| Crystal | Symmetry | Functional | DOS within ~0.2 eV of E_F [states/eV per atom] | Mean magnitude of the group velocity on the Fermi surface [10⁵ m/s] |
|---|---|---|---|---|
| Co2PF | R-3m | PBEsol | 0.680 | 2.758 |
| NiGe | F-43m | revPBE | 0.544 | 7.624 |